| Compound | Case | Theory | Remark | Result |
|---|---|---|---|---|
| α-cristobalite SiO2(101) with 4.9 single silanols per nm² | C atom (in C5H15N2Si; bonded to 3 H and N; one of 4 alike) of the adsorbed product of the step O-H* + SiMe2(NMe2)2 → O-SiMe(NMe2)2* + CH4, coverage 0.61 per nm² | r2SCAN ΔSCF on r2SCAN+rVV10 geometries | not checked against measurements; the product may have lower forms | C 1s core-level binding energy minus that of C bonded to 3 H and one N in SiMe2(NMe2)2(g) 0.10 eV; initial-state component of the C 1s chemical shift with respect to C with one N and 3 H neighbours in bis(dimethylamino)dimethylsilane vapour 0.74 eV; final-state screening contribution to the C 1s core-level shift vs C bound to 3 H and one N in gaseous bis(dimethylamino)dimethylsilane -0.64 eV |
| a-InGaZnO4 (cooling rate 3 K/ps) | Ga atom (bonded to 4 O; 3.82 Å from the defect) at an O vacancy (charge +2; the missing O was bonded to 1 In, 1 Ga and 1 Zn; nearest metals Zn at 2.3 Å, Zn at 2.8 Å, Ga at 3.0 Å, Ga at 3.0 Å and In at 3.2 Å) | r2SCAN meta-GGA | not checked against measurements; a learned potential made the glass; without the cell's charged background, about 0.2 eV higher per unit of positive charge; with the core hole its sign may differ | initial-state Ga 1s binding energy relative to the average for gallium in the defect-free film -0.08 eV; initial-state chemical shift of the Ga 1s XPS binding energy from the same atom's defect-free value -0.05 eV |